{"compound": "the gas-phase dissociation Mo(MeCp)(CO)2(NO) → Mo(MeCp)(CO)(NO) + CO", "method": "ωB97M-V//ωB97X-D3(BJ)", "remark": "not checked against measurements", "D_0 [eV]": 2.02}
{"compound": "gas-phase dissociation InCl(NMe3) → InCl + NMe3", "method": "B2GP-PLYP-D3(BJ)//ωB97X-D3(BJ)", "remark": "not checked against measurements", "D_0 [eV]": 0.66}
{"compound": "gas-phase dissociation GeMeI2 → GeMeI + I", "method": "CCSD(T)//ωB97X-D3(BJ)", "remark": "not checked against measurements", "D_0 [eV]": 1.40}
{"compound": "CoF₄ → CoF₃ + F (gas phase)", "method": "ωB97M-V//ωB97X-D3(BJ)", "remark": "not checked against measurements", "D_0 [eV]": 1.51}